Calculated properties

At the PET-OMat-S (machine-learned potential) level, PbHg3Se2Te2 (space group Cm) shows a compression modulus of 26 GPa.
At the N12 level, Hf2SnSb3 (space group P-4m2) shows an average DOS within approximately ±0.2 eV of the Fermi level of 0.338 states/eV per atom, a GH of 53.46 GPa, an E_Hill of 136.6 GPa, an elastic constant C11 of 150.5 GPa, an elastic constant C12 of 102.4 GPa and an elastic constant C13 of 49.50 GPa.
According to PET-OMat-S (machine-learned potential), CuHg2GaTe2SeS (space group P1) has a GH of 17.79 GPa, an E_Hill of 47.12 GPa, a maximum phonon frequency at Γ (simulation cell) of 274.8 cm⁻¹, a mixing energy relative to CuHg2GaTe3S and CuHg2GaSe3S in the Cm structure of 1.280 meV per atom, a Poisson's ratio (Voigt–Reuss–Hill average) of 0.325 and a longitudinal wave speed cL in a polycrystal of 3.217 km/s.
At the HSE06 hybrid DFT level, Mg6CdZnTe8 (space group P4/mmm) shows a ΔEf of -0.8 eV per atom.